Ru2NiCu (space group P4/mmm), neutral Cu vacancy, 36-atom cell; r2SCAN meta-GGA; mean outward relaxation of the nearest neighbours around the defect -0.050 angstrom; largest displacement of a host atom 0.066 angstrom
Ga4TeSe3 (space group Pmn21), neutral Ga vacancy (site 3 of 4), 32-atom cell; rVV10; mean outward relaxation of the nearest neighbours around the defect -0.271 angstrom; largest displacement of a host atom 1.230 angstrom
tetragonal Zr₂AuAg (space group No. 99), neutral Zr-on-Au antisite defect, 32-atom cell; r2SCAN meta-GGA (remark: doubtful: the result may have an error that comes from the set-up or the analysis); mean outward relaxation of the nearest neighbours around the defect 0.019 angstrom
tetragonal MnGaSi (space group No. 139), neutral missing Ga atom, 30-atom cell; r2SCAN meta-GGA; mean outward relaxation of the nearest neighbours around the defect -0.007 angstrom; largest displacement of a host atom 0.115 angstrom
hexagonal HfPdSn (space group No. 186), neutral missing Pd atom, 36-atom cell; r2SCAN meta-GGA; mean outward relaxation of the nearest neighbours around the defect -0.112 angstrom; largest displacement of a host atom 0.175 angstrom
tetragonal YSc₂In₃N₆ (space group No. 99), neutral In-on-Y antisite defect, 48-atom cell; r2SCAN meta-GGA; mean outward relaxation of the nearest neighbours around the defect -0.017 angstrom; largest displacement of a host atom 0.093 angstrom
tetragonal YGa₆Al (space group No. 123), neutral missing Al atom, 64-atom cell; r2SCAN meta-GGA; mean outward relaxation of the nearest neighbours around the defect -0.090 angstrom; largest displacement of a host atom 0.215 angstrom
rhombohedral ZnAl₂SnO₆ (space group No. 146), neutral missing O atom (site 1 of 2), 40-atom cell; r2SCAN meta-GGA; mean outward relaxation of the nearest neighbours around the defect -0.073 angstrom; largest displacement of a host atom 0.326 angstrom
SrCu2Al3 (space group Cmcm), neutral Sr vacancy, 24-atom cell; r2SCAN meta-GGA; mean outward relaxation of the nearest neighbours around the defect -0.033 angstrom; largest displacement of a host atom 0.184 angstrom
tetragonal Ti₄Pd₅Zn (space group No. 123), neutral missing Ti atom (site 2 of 2), 40-atom cell; r2SCAN meta-GGA; mean outward relaxation of the nearest neighbours around the defect -0.054 angstrom; largest displacement of a host atom 0.129 angstrom
Sr2Ir4InSb3 (space group P-4m2), neutral Ir vacancy (site 3 of 3), 40-atom cell; r2SCAN meta-GGA; mean outward relaxation of the nearest neighbours around the defect -0.061 angstrom; largest displacement of a host atom 0.139 angstrom
tetragonal EuTa₂O₆ (space group No. 123), neutral missing O atom (6-fold site), 36-atom cell; GGA-PBEsol; mean outward relaxation of the nearest neighbours around the defect 0.034 angstrom; largest displacement of a host atom 0.081 angstrom